Computed values

We ran r2SCAN+rVV10 on H$_{2}$O/graphene (one molecule, free-standing sheet, one C6 ring missing, 6 rim C replaced by O) and found that its zero-point correction to the energy relative to the free gas (at the transition state for passing through) is 0.097 eV.
When one HF molecule on free-standing monolayer h-BN with a triangular nine-atom hole (six B and three N) whose 9 rim atoms each carry one H is calculated with r2SCAN+rVV10 (remark: a lower path may be missing), the zero-point correction to the energy relative to the free gas (at the transition state for passing through) is 0.031 eV.